First-principles data

At the PBEsol ΔSCF on r2SCAN+rVV10 geometries level, a P atom (in a molecule with no bond to the surface; bonded to 3 O and C) of intact adsorbed BuPO3H2 on amorphous SiO2 with 4.1 OH per nm² (coverage 0.69 per nm²) (remark: its lab check passed, but had no case like this; one small patch, and a learned potential made the glass; the surface is metastable, as it has a lower form) shows a core-level P 2p3/2 binding energy (from the vacuum level of the adsorbate-free surface, calibrated to one measured line) of 139.13 eV.

According to r2SCAN ΔSCF on r2SCAN+rVV10 geometries, a surface P atom (bonded to P and 2 In; level with the surface's top heavy atom; one of 4 alike) of InP(100)-(2×2), ending in P dimers with one H each (remark: its lab check passed, but had no case like this) has a core-level P 2p3/2 binding energy (from the vacuum level, calibrated to one measured line) of 133.42 eV, a core-level P 2p3/2 binding-energy shift (relative to the substrate's own line) of 0.25 eV, an initial-state part of the P 2p3/2 shift (relative to the substrate's own line) of 0.04 eV and a final-state (screening) part of the P 2p3/2 shift (relative to the substrate's own line) of 0.21 eV.